{"formula": "reaction MoCp2* + O* → Mo(cyclo[CCHCHCHCH])(Cp)* + OH* on Mo(110)", "xc": "optB88-vdW//rev-vdW-DF2", "remark": "the same calculation in rev-vdW-DF2 missed its lab check", "activation energy Ea (reference: reactants adsorbed separately) [eV]": 1.54}
{"formula": "second transition state in the aqueous cleavage of the Ge-Ge bond of Ge(GeH3)(OH)2-GeH3 (a cluster model of germanium) by OH⁻ with N(CH3)4⁺", "case": "3 further explicit waters, etchant at 1 mol/L, its parts already together, associative path; at this point: Ge-Ge breaks", "xc": "B3LYP-D4/C-PCM", "d(Ge–Ge) for the bond to the leaving group [Å]": 3.333, "modulus of the imaginary frequency ωi [cm^-1]": 36}
{"formula": "Pd5CdP", "sg": "P4/mmm", "case": "r2SCAN structure", "xc": "HSE06 + Boltzmann transport with a constant relaxation time", "remark": "the same calculation in r2SCAN missed its lab check on Hall coefficients for a constant mean free path; the mean Hall coefficient's sign depends on the scattering that is assumed", "initial slope dρ_H/dB of the ordinary Hall resistivity for B ∥ a at 295 K (negative if electron-like) [×10⁻¹⁰ m³/C]": 0.995, "low-field ordinary Hall coefficient RH at 295 K for B ∥ c [×10⁻¹⁰ m³/C]": -2.22, "orientationally averaged weak-field ordinary Hall coefficient at 295 K [×10⁻¹⁰ m³/C]": -0.076}
{"formula": "corundum (alumina)", "case": "P dopant on an Al site, charge state 0, defect concentration 1×10²⁰ cm⁻³, orientational average", "xc": "HSE06 (partly with r2SCAN force constants) + T-matrix and Boltzmann transport", "remark": "the same calculation in r2SCAN missed its lab check", "lattice contribution to the thermal conductivity at 200 K [W m-1 K-1]": 51.8, "lattice contribution to the thermal conductivity at 400 K [W m-1 K-1]": 22.0, "lattice contribution to the thermal conductivity at 600 K [W m-1 K-1]": 14.8}
{"formula": "bare Pt(111)", "case": "MoO2Cl2 adsorbed on a full inhibitor layer of bis(dimethylamino)dimethylsilane (bound by SiMe2(NMe2)2 → SiC6H17N2* + ½ H2; 1.2 per nm²), 1.67 nm² cell", "xc": "r2SCAN+rVV10", "closest approach of the molecule's O to any surface Pt atom [Å]": 2.12, "closest approach of the molecule's Mo to any surface Pt atom [Å]": 2.72, "elevation of the precursor's Mo above the highest non-hydrogen atom of the undisturbed layer [Å]": -2.4, "net Bader charge on the adsorbed molecule [e]": -0.53}
{"formula": "the gas-phase dissociative ionization e⁻ + TiCp(OH)3 → TiCp(OH)2 + OH⁺ + 2 e⁻", "xc": "PBE0-D3(BJ)//ωB97X-D3(BJ)", "remark": "not checked against measurements", "thermochemical threshold at 0 K [eV]": 16.81}
{"formula": "rutile TiO2 with 2 Zn for Ti and 2 O vacancies in 8 formula units", "case": "lowest arrangement found, stress-free, space group P1", "xc": "r2SCAN+rVV10", "remark": "not checked against measurements; the rutile cell is probably only metastable", "oxygen character of the valence-band-edge states": 0.97, "Ti-projected weight of the conduction band edge": 0.94, "O-projected weight of the conduction band edge": 0.06}
{"formula": "gas-phase reaction Ru(CO)3(tBu-dad) → Ru(CO)3 + tBu-dad", "case": "tBu-dad: 1,4-di-tert-butyl-1,4-diazabutadiene", "xc": "a collision-limit estimate on PBE0-D3(BJ)", "remark": "not checked against measurements", "log10 of the upper limit to the high-pressure-limit rate constant (s⁻¹) at 200 °C": -8.0, "log10 of the upper limit to the high-pressure-limit rate constant (s⁻¹) at 300 °C": -2.9, "log10 of the upper limit to the high-pressure-limit rate constant (s⁻¹) at 400 °C": 0.7}
{"formula": "gas-phase reaction Mo(MeCp)(CO)(NO) + Si(OH)(NH2)3 → MoH(OSi(NH2)3)(MeCp)(CO)(NO)", "case": "second reactant: a molecular model of a silanol on nitride; surface modeled: silicon nitride", "xc": "r2SCAN-D4//ωB97X-D3(BJ)", "remark": "not checked against measurements", "ΔH‡(298 K) relative to separated reactants on the singlet surface [kJ/mol]": -46.0}
{"formula": "C40 tantalum disilicide", "sg": "No. 180", "xc": "DFT-r2SCAN", "remark": "not checked against measurements", "ħ²ω_p² (Drude, E ∥ a) [eV²]": 11.3, "square of the intraband plasma energy along the c axis [eV²]": 17.9}
{"formula": "h-BN", "sg": "P63/mmc", "case": "interstitial Si", "xc": "DD-RSH-CAM", "remark": "a lower state may be missing; this method missed its lab check", "transition level (+2/+4) above Ev [eV]": 0.36, "transition level (+2/+4) below Ec [eV]": 6.37, "acceptor level (-1/0) above Ev [eV]": 4.73, "acceptor level (-1/0) below Ec [eV]": 2.00, "double acceptor level (-2/-1) above Ev [eV]": 5.46, "double acceptor level (-2/-1) below Ec [eV]": 1.27}
{"formula": "gaseous WCl5(OEt)", "case": "name: pentachloro(ethoxo)tungsten", "xc": "ωB97X-D3(BJ)", "maximum bond angle θ(Cl-W-O) [degrees]": 170}
{"formula": "OsSi", "sg": "Pm-3m", "case": "Os-Si divacancy", "xc": "DFT-PBEsol", "remark": "the same calculation in r2SCAN missed its lab check on diffusion in compounds", "defect formation energy (effective), E_f^eff, for the on-stoichiometry crystal at 300 °C [eV]": 2.52}
{"formula": "SiH(NMe2)3 adsorbed on Ru(0001), with a full layer of H in fcc hollows", "case": "molecularly adsorbed at 0.99 per nm²", "xc": "r2SCAN+rVV10", "adsorbate charge state from Bader charge analysis (net charge, electron gain negative) [e]": 0.05, "ΔΦ [eV]": -0.69}
{"formula": "zinc blende indium phosphide", "sg": "No. 216", "case": "Cu interstitial defect, q = +1", "xc": "HSE06 (partly with r2SCAN force constants) + T-matrix", "remark": "not checked against measurements; the defect's scattering is probably a little low; a weak resonance can come from the cell's size; rough, as it relaxed to another structure than r2SCAN's; that move may be an artifact of one k-point", "frequency of resonant phonon scattering [THz]": 1.4}
{"formula": "amorphous SiO2 with 4.1 OH per 100 Å² of surface", "case": "reaction O-H* + Hf(OiPr)4 → O-Hf(OiPr)3* + iPrOH (Hf(OiPr)4 = tetraisopropoxohafnium) at a full inhibitor layer of bis(dimethylamino)dimethylsilane (bound by SiMe2(NMe2)2 + H* → SiC4H12N* + C2H7N; 2.1 per nm²), less one molecule per cell,, cell footprint 1.45 nm², gas pressure set to 10 Pa", "xc": "transition-state theory on ωB97M-V//r2SCAN+rVV10", "remark": "not checked against measurements; an unconfirmed saddle; one patch of a glass that a learned potential made; the reference layer relaxed to a lower form; the slab has a lower form; with estimated vibrations", "log10 of the reverse rate constant in s⁻¹ at 250 °C": 4.9, "log10 of the fraction of impinging molecules that react at 250 °C": 0.0}
{"formula": "amorphous Si3N4 with surface densities of 4.3 NH2 and 4.3 NH per nm²", "case": "reaction [C4H10N]H* + Ru(EtCp)2 → [C4H10N]Ru(EtCp)* + EtCpH (Ru(EtCp)2 = bis(ethylcyclopentadienyl)ruthenium) at a full inhibitor layer of butylamine (bound by BuNH2 → C4H11N*; 1.7 per nm²), less one molecule per cell,, cell footprint 1.16 nm²", "xc": "optB88-vdW//r2SCAN+rVV10", "remark": "not checked against measurements; from a constrained structure, not a true saddle; its edge-sharing tetrahedra may be unusually reactive; one patch of a glass that a learned potential made; the slab has a lower form", "transition-state energy referenced to the reactants at infinite separation [eV]": 3.57, "ETS − EIS, with the adsorbed state as initial state (IS) [eV]": 4.89}
{"formula": "V_O in a-In-Ga-Zn-O (In:Ga:Zn = 1:4:1)", "case": "mean over samples, EF = Ec, versus ½O2", "xc": "HSE06 (relaxed in HSE06)", "remark": "a learned potential made the glass; not checked against measurements", "E_form,min + E_mig (long-range), charge +2 [eV]": 4.40}
{"formula": "solid Ru(C5H4Me)2", "case": "molecular crystal, space group P21/c, 4 formula units per primitive cell, hypothetical packing copied from the Fe analogue", "xc": "PBE0-D4//rev-vdW-DF2", "remark": "the same calculation in rev-vdW-DF2 missed its lab check on differences between like compounds", "E_sub (no ZPE or thermal corrections) [kJ/mol]": 83.4, "latent heat of sublimation at 298 K [kJ/mol]": 78.4, "D4 London dispersion contribution to the sublimation energy (no vibrations) [kJ/mol]": 91.2}
{"formula": "InGaZnO4 in the amorphous phase", "case": "Ga atom (bonded to 4 O; 3.48 Å from the defect) at an O vacancy (charge +2; the missing O was bonded to 1 In, 2 Ga and 1 Zn; nearest metals Ga at 2.2 Å, Ga at 2.2 Å, In at 2.3 Å, Zn at 2.7 Å and In at 3.3 Å)", "xc": "DFT-r2SCAN", "remark": "such values missed their lab check; a learned potential made the glass; the sign means little, as η is near 1", "gallium-71 quadrupolar coupling C_Q [MHz]": 14.2, "EFG asymmetry parameter η": 0.91}
{"formula": "polar orthorhombic (Pca21) ZrO2 with Y on 3.12% of the cation sites and F on 1.56% of the anion sites", "case": "stress-free, one quasi-random Zr31YO63F cell, uniform polarization reversal with the polar and spacer layers swapping roles", "xc": "HSE06 on r2SCAN+rVV10 geometries", "computed E_gap (at the transition state) [eV]": 5.78}
{"formula": "HfRuSi", "sg": "No. 46", "case": "r2SCAN-relaxed structure, c < a < b", "xc": "LAK + Boltzmann transport with a constant mean free path", "remark": "the same calculation in r2SCAN missed its lab check; so anisotropic that a polycrystal's value can lie far from the mean", "apparent charge-carrier density from the modulus of the mean Hall constant at 295 K [×10²² cm⁻³]": 1.20, "μ_Hall/ℓ (T = 295 K, MFP ℓ in nm) [cm² V⁻¹ s⁻¹]": 1.62}
{"formula": "isolated system of one neutral argon atom and one neutral lanthanum atom", "case": "lowest electronic state found, classical scattering, repulsive part of the potential, vs. center-of-mass energy", "xc": "scalar-relativistic Hartree-Fock", "remark": "not checked against measurements", "momentum transfer cross-section σmt at a collision energy of 100 eV [Å²]": 5.16, "momentum transfer cross-section σmt at a collision energy of 300 eV [Å²]": 2.98, "momentum transfer cross-section σmt at a collision energy of 1000 eV [Å²]": 1.45, "momentum transfer cross-section σmt at a collision energy of 3000 eV [Å²]": 0.706}
{"formula": "amorphous Y2O3", "case": "reaction Y-O + H2O → Y-OH + H-O of one molecule with one Y-O bond, lowest found in a search over such bonds", "xc": "r2SCAN on r2SCAN+rVV10 geometries", "remark": "the same calculation in r2SCAN+rVV10 missed its lab check on reaction energies; a learned potential made the glass; the search is unsure in glasses with a metal; the attacked bond doesn't fully break", "reaction energy relative to the gas-phase molecule and the pristine glass (negative = exothermic) [eV]": -1.33}